With r²SCAN+U, we obtain for Fe2InO4 [Cm] a mean electron effective mass of 1.30 m_e. Calculations on Ba$_3$TiS$_5$ [I4/mcm, tetragonal] with r²SCAN+rVV10 yield a mean electron effective mass of 2.20 m_e. Calculations on Rb2AgAlAs2 [Ibam, orthorhombic] with r²SCAN+rVV10 yield a mean electron effective mass of 0.16 m_e. Calculations on Tl3Mn2GeCl9 [P-3m1] with r²SCAN+U+rVV10 yield a mean electron effective mass of 0.48 m_e. With r²SCAN+rVV10, we obtain for Cs$_6$AuCl$_5$ [C2/m, monoclinic] a mean electron effective mass of 1.60 m_e. With r2SCAN, we obtain for NaTi$_2$(AsO$_4$)$_3$ [R-3c, rhombohedral] a mean electron effective mass of 4.70 m_e. Experimentally, CdGeAs2 (I-42d) has an electron mass of 0.035 m_e (chalcopyrite, 300 K). With r²SCAN+rVV10, we obtain for chalcopyrite cadmium germanium arsenide a mean electron effective mass of 0.03 m_e. With r²SCAN+rVV10, we obtain for C$_{30}$H$_{30}$Gd$_2$N$_2$O$_{16}$ [P-1, triclinic] a mean electron effective mass of 30.00 m_e. With r2SCAN, we obtain for LaGdV$_2$O$_8$ [I-4m2, tetragonal] a mean electron effective mass of 1.20 m_e. With r²SCAN+rVV10, we obtain for strontium disulfide (SrS$_2$) [Immm, orthorhombic] a mean electron effective mass of 0.37 m_e. With r²SCAN+rVV10, we obtain for K2MnZr2Se6 [C2/m] a mean electron effective mass of 1.00 m_e. Calculations on SrNi2Te3O8Cl2 [P21/c] with r²SCAN+U+rVV10 yield a mean electron effective mass of 5.20 m_e.